Simulation summary

According to r2SCAN+rVV10//rev-vdW-DF2, the reaction Ru(Me-amd)2(CO)2(g) + 17/2 O2(g) → Ru(s) + 6 CO2(g) + 4 HCN(g) + 7 H2O(g) (Me-amd: N,N'-dimethylacetamidinate) (remark: this method missed its lab check, putting depositions too far uphill) has an electronic reaction energy of -28.86 eV, a reaction free energy with each gas at 1 bar (200 °C) of -34.13 eV, a reaction free energy with each gas at 1 bar (300 °C) of -35.17 eV and a reaction free energy with each gas at 1 bar (400 °C) of -36.20 eV.
According to r2SCAN on r2SCAN+rVV10 geometries, a surface Si atom (bonded to 3 Si, and to O of the adsorbate; 3.0 Å below the adsorbate-free surface's top heavy atom; one of 2 alike) beside reacted RuO4 (split into ClO2Ru (with Cl from the slab, on Si) and 2 × O (on Si)) on Cl/Si(111) (1 ML, one Cl on each top Si) (surface concentration Γ = 0.87 nm⁻²) (remark: other products may be lower) has a Bader charge of Si (ground state) of 0.87 e, a Bader charge of Si (with the core hole, counting its charge) of -0.40 e and a range of the initial-state Si 2p3/2 shifts over the like atoms (highest less lowest) of 0.12 eV.
According to LAK on r2SCAN geometries, a Zn atom (bonded to 4 O at 1.94 to 2.18 Å) in amorphous InZnO_x (In/Zn = 2/1) (defect-free quenched configuration #6) (remark: such values missed their lab check; a learned potential made the glass) has a quadrupole coupling C_Q of ⁶⁷Zn of 28.2 MHz.
According to RPBE on rescaled r2SCAN geometries, I trapped at a vacancy of Si in TiSi2 in Fddd (I next to 5 Ti and 9 Si, including the vacancy's formation, I taken from HI with release of H2, removed Si referred to the pure element) (remark: not checked against measurements) has a solution energy (without zero-point energy) of 2.94 eV and a solution energy (with zero-point energy from r2SCAN) of 2.97 eV.
At the HSE06 ΔSCF level, an In atom (bonded to 6 O at 2.11 to 2.48 Å; 3.6 Å from the defect's centre; 0.3 Å into the amorphous InGaZnO4 from the interface) at an O vacancy with added H (charge +3; 0.6 Å into the amorphous InGaZnO4 from the interface) in a stack of model 2 of the amorphous SiO₂/amorphous InGaZnO₄ heterostructure (remark: atoms' shifts narrowly missed their lab check; one small model of the interface; includes a wider rearrangement of the stack; atoms move off their sites; the passivant doesn't stay bonded at the defect) shows a core-level In 3d binding-energy shift (relative to the mean line inside the amorphous InGaZnO4 without the defect) of 1.42 eV.
According to HSE06 hybrid DFT, Co on Mo's site beside an adatom of H in free-standing monolayer 2H-MoS2 (remark: the spin is unsure; may be a broken-symmetry spin state; such sites, shapes and spins missed their lab check) has a net spin moment (charge 0) of 0.0 μB.
At the optB88-vdW on rev-vdW-DF2 geometries level, an ordered monolayer of the thiol C6H5F9S (R-SH → RS* + H*, R = 1H,1H,2H,2H-perfluorohexyl, H* on a surface anion) on clean monoclinic HfO₂(001) (remark: this kind of calculation missed its lab check; at one density or more, includes a rearrangement of the surface) shows a packing density with the lowest energy per molecule (out of 1.9, 2.53 and 3.79) of 1.90 molecules/nm².
At the r2SCAN meta-GGA level, a single F-for-O substitution in a low-density model of amorphous InGaZnO₄ at 5.24 g/cm³ (site: O, original bond lengths: O–Ga 1.86 and 1.90 Å, O–Zn 2.03 and 2.27 Å) (remark: a learned potential made the glass; not checked against measurements; one site in one model; includes a lasting rearrangement of the glass) shows a Fermi level, counted upwards from the conduction band minimum, at which the ion takes two electrons and parts into a neutral O vacancy and a distant ion (charge +1) of 0.68 eV.
At the HSE06 on r2SCAN geometries level, a Zn atom (neighbours O at 1.92, 1.95, 2.05 and 2.12 Å; nearest metal Zn at 2.80 Å; 2.23 Å from the defect) at interstitial H (charge +1; as a hydroxyl; nearest metals Zn at 2.2 Å, In at 2.5 Å, Zn at 2.5 Å, In at 2.5 Å and In at 2.6 Å) in In-Ga-Zn oxide (amorphous, 5:1:6 metal atomic ratio) (remark: such values missed their lab check; a learned potential made the glass) shows a quadrupole coupling C_Q of ⁶⁷Zn of 29.2 MHz and a field-gradient asymmetry η of 0.41.
At the BEEF-vdW on rev-vdW-DF2 geometries level, an ordered monolayer of the alcohol C18H38O (R-OH → RO* + ½ H2, R = octadecyl) on bare Ir(111) (5.24 molecules per nm², 1 per cell) (remark: not checked against measurements) shows a work function of the uncoated surface of 5.72 eV.
According to TASK on r2SCAN+rVV10 geometries, a wurtzite-phase Al₀.₆₇Sc₀.₃₃N (0001) layer between two grounded Ti-terminated TiN (111) contacts (8 cation planes, ordered alloy, zigzag minority-cation chains, rock-salt TiN matched to film, abrupt, single domain, W-for-metal swap in the first electrode plane at the top interface, polarized away from the top interface) (remark: not checked against measurements; the electrode is strained by up to 5.6%; an electrode reconstructed) has a shift of the top interface's electron barrier from the unmodified interface's of 0.04 eV.
According to r2SCAN meta-GGA, Y migration by the vacancy mechanism in TaSi2 in P6222 (on Ta's site, paired with a vacancy of Ta) (remark: not checked against measurements) has a solute-vacancy binding energy (positive if they attract) of 0.26 eV.
According to r2SCAN+rVV10, a freestanding (111)-oriented Hf₀.₅Zr₀.₅O₂ thin film 6 cation layers thick, cut from the ferroelectric orthorhombic Pca2_1 phase (polar axis c, Hf and Zr in alternate planes, with 1 × (OH⁻ added on the positive face and H⁺ added on the negative face), doped with 2 Gd for Hf and 1 O vacancy per 45 Å² cell, dopants in the outermost cation layer at the polarization's negative face) (remark: not checked against measurements; includes a lasting rearrangement of the host; sensitive to the arrangement of H) has a change on doping in the vacuum-level step (polarization's positive face minus polarization's negative face) of 0.77 eV.
According to PBEsol (partly with r2SCAN force constants) + T-matrix and Boltzmann transport, nitrogen replacing tellurium in zincblende ZnTe (-1 charge state, 1 × 10²⁰ defects per cm³, excluding phonon scattering by free carriers) (remark: the same calculation in r2SCAN missed its lab check on dopants that give free carriers; the defect's scattering is probably a little low) has a reduction of the lattice thermal conductivity at 300 K of 34 % and an added thermal resistivity at 300 K of 24 m K/kW.
According to BEEF-vdW on rev-vdW-DF2 geometries, an ordered monolayer of the amine C4H11N (R-NH2 → RNH2*, R = butyl) on β-Ga₂O₃, clean (010) surface (2.91 molecules per square nanometre, with 2 in the computational cell) (remark: this kind of calculation missed its lab check; such changes were mostly too negative; includes a rearrangement of the surface) has a change in work function on coating (the step in the vacuum level, with no band bending) of -1.72 eV.
At the PBEsol on HSE06 geometries level, C on O's site next to W on Hf's site in HfZrO4 in Pc (polar orthorhombic phase, Hf and Zr in alternate (001) planes, charge +1, spin 1/2, on the O site with 2 Hf and 1 Zr at a mean 2.11 Å, about C1 symmetry, nucleus: W with 1 C at 1.85 Å and 6 O at 1.99 to 2.28 Å, part of the defect, 1.85 Å from the atom with the most spin) (remark: transition-metal guests' couplings missed their lab check; this charge is never the stable one; much of the isotropic part may be the PAW potential's error; the PAW potential made test molecules' isotropic parts too large; the orbital term is left out, and may be large; the isotropic part lacks core polarization) shows an isotropic ¹⁸³W hyperfine coupling a of -29.5 MHz.
At the rev-vdW-DF2//r2SCAN+rVV10 level, the reaction H2O(g) + H* → OH* + H2(g) (exchange with a surface group; the molecule's H atom bonds to the surface group's H atom, and the rest of the molecule stays on the surface) at a surface Al atom on (112̄0) surface of AlN, otherwise clean (1.07 nm² supercell) (remark: not checked against measurements; a lower path may exist; the saddle may be that of another motion) shows an activation barrier (from the adsorbed state) of 1.26 eV, a transition-state energy (relative to the separated reactants) of -0.71 eV, a reverse barrier (from the adsorbed products) of 0.14 eV and an overall barrier (largest rise from any state to a later one, desorption included) of 1.34 eV.
At the ωB97X-D3(BJ) level, the reactant complex (RC) for the abstraction Ti(CH₃)Cl₃(g) + CH₃(g) → Ti(CH₂)Cl₃(g) + CH₄(g) (spin multiplicity 2) shows an entropy at 298 K and 1 bar relative to the separated reactants of -94.4 J/(mol K), a total Hirshfeld charge on the first reactant's atoms of -0.02 e and a net spin population on the first reactant's atoms of 0.06.
At the harmonic transition-state theory on rev-vdW-DF2 level, RhH(PF₃)₄* → Rh(PF₃)₄* + H* on Rh(111) precovered with 5.7 NH/nm² (surface cell area 1.57 nm²) (remark: this method missed its lab check on clean surfaces' barriers; any barrier to entering the layer is left out; may be too fast, as any rise to the separated fragments isn't counted) shows a log10 of the reaction probability per collision from the gas (300 °C, if the layer doesn't block it) of 0.0.
At the ωB97M-V//ωB97X-D3(BJ) level, SiHCl₃ + SiHCl → SiH₂ClSiCl₃ (insertion, gas phase) (remark: this method missed its lab check on activation energies) shows an activation enthalpy at 298 K (from separated reactants, singlet path) of 14.6 kJ/mol.
According to optB88-vdW on rev-vdW-DF2 geometries, an ordered monolayer of the carboxylic acid C12H25NO2 (R-COOH → RCOO* + ½ H2, R = 11-aminoundecyl) on bare Mo(110) (3.58 molecules per nm², 1 per cell) (remark: not checked against measurements; noisy by about 0.05 eV) has a work function of the uncoated surface of 4.85 eV.
At the ωB97M-V/SMD//B3LYP-D4 level, the cleavage of the Si–N bond of the silicon nitride cluster model SiF₃-NHSiH₃ by H₂SO₄ in aqueous solution (associative route in 1 M pre-associated etchant with 3 extra explicit solvent waters) (remark: this method missed its lab check; counts from a minimum that may not be reached; rough, as its top isn't a saddle; ωB97M-V's Si-N barriers are far below those from measured etch rates) shows a gas-phase electronic part of the Gibbs energy barrier at 25 °C of 48.8 kJ/mol, a continuum solvation part of the Gibbs energy barrier at 25 °C of 33.9 kJ/mol, a zero-point part of the Gibbs energy barrier at 25 °C of -16.8 kJ/mol, a thermal enthalpy part of the Gibbs energy barrier at 25 °C of 5.4 kJ/mol and an entropic (-TΔS) part of the Gibbs energy barrier at 25 °C of -13.9 kJ/mol.
According to PBEsol on HSE06 geometries, Al on Zr's site next to Hf on Zr's site in monoclinic ZrO2 in P21/c (charge 0, spin 1/2, about C1 symmetry, nucleus: O with 3 Zr at 2.05 to 2.20 Å, 2.76 Å from the atom with the most spin) (remark: a lower, rearranged state exists) has an isotropic ¹⁷O hyperfine coupling a of -6.27 MHz, an axial ¹⁷O hyperfine coupling b (A∥ = a + 2b) of -10.6 MHz and a net spin on the atom (in its Voronoi cell) of 0.067 electrons.
At the r2SCAN+rVV10 level, the reaction H2S(g) → SH* + H* (dissociative adsorption; SH goes to the Al atom and H to the As atom) at two bonded surface atoms (bare Al and bare As) on bare AlAs (110) surface (1.36 nm² supercell) (remark: this method missed its lab check on barriers) shows an activation barrier (from the adsorbed state) of 0.89 eV, a transition-state energy (relative to the separated reactants) of -0.21 eV and a reverse barrier of 1.08 eV.